Calculated properties

* monoclinic Al8Cu2PtRu [C2]: PET-OMat-S (machine-learned potential) (remark: doubtful: it relaxed to a cell whose proportions differ from the given one's by over 8%) average volume per atom 15.5 Å^3/atom
* monoclinic La2NiO6Sn [P21/c]: GGA-PBE maximum spin magnetic moment on a single atom 1.553 μ_B
* rhombohedral BiLiO3 [R-3c]: MACE-MPA-0 (machine-learned potential) K_0 105 GPa
* monoclinic IrOsSe4 [P2/m]: DFT-LDA (remark: doubtful: it includes the strain energy of another functional's geometry) E_form -0.05 eV/atom
* monoclinic AlGa2S3Se3Tl3 [Cm]: r²SCAN+D3(BJ) theoretical smallest valence-to-conduction band gap at the same k-point 0.565 eV
* monoclinic ordered Sn0.5GeSi1.5N4 [Pm], uniaxial [001] strain of +1%: GGA-PBE a-axis lattice constant 7.920 Å, b lattice parameter 3.065 Å, lattice parameter c 8.150 Å, theoretical density 4.448 g cm⁻³, mean nearest-neighbor separation 1.790 Å, shortest Ge–neighbor distance in the first coordination shell 1.828 Å
* LiFeN [P63mc]: GGA-PBE lowest zone-center optical phonon frequency (negative if imaginary) 61.79 cm⁻¹
* hexagonal C2SiZr [P63mc]: GGA-PBEsol electron effective mass m* 0.45 m0